Simulation summary

r2SCAN gives Ba2Fe3NiAs4 (space group Ibam, orthorhombic) a magnetic moment of 0.00 μ_B/atom.
PBE gives KAuO2 (space group Cmcm) a magnetic moment of 0.00 μ_B/atom.
PBE predicts that YCu5S4 (space group P2/m, monoclinic) has a magnetic moment of 0.00 μ_B/atom.
r2SCAN+rVV10 gives ThMnBiN (space group P4/nmm, tetragonal) a magnetic moment of 0.00 μ_B/atom.
r2SCAN predicts that NbMn2Co4Ge (space group P4/mmm, tetragonal) has a magnetic moment of 1.37 μ_B/atom.
r2SCAN predicts that Sr4FeOSe4 (space group R-3m) has a magnetic moment of 0.00 μ_B/atom.
r2SCAN predicts that CaMnF6 (space group R-3, rhombohedral) has a magnetic moment of 0.38 μ_B/atom.
r2SCAN gives Ba2Ir2Cd (space group Immm) a magnetic moment of 0.00 μ_B/atom.